{"compound": "zinc blende Ga₀.₇₅Sc₀.₂₅N doped with 4.17% Y on the cation sites", "system": "stress-free, one quasi-random Ga34Sc12Y2N48 cell", "method": "GGA-PBEsol", "remark": "not checked against measurements", "energy relative to the wurtzite phase [meV per formula unit]": 58.4}
{"compound": "(MeCp)Ir(COD)/O₃ thermal ALD of Ir on Ir(211) with an extra H₂ step at the end of every cycle", "system": "doses: 10 Pa for 2 s then 100 Pa for 10 s then 100 Pa for 10 s, with 5 s purges, cod: 1,5-cyclooctadiene", "method": "a mean-field microkinetic model on r²SCAN+rVV10//rev-vdW-DF2 (worse than guessing on published processes)", "remark": "this model missed its lab check; every site acts as a step edge in the model; the precursor already loosens a ligand as it lands; the model has no sink for the precursor's carbon, so any that stays limits growth; no sign that the precursor is stable", "highest temperature of the ALD window (scanned from 50 to 400 °C) [°C]": 400}